{"formula": "Ni3Ge2", "sg": "Pmma", "xc": "r2SCAN meta-GGA", "rise of the highest Raman-active line for 1% of linear compression [cm⁻¹]": 15.2}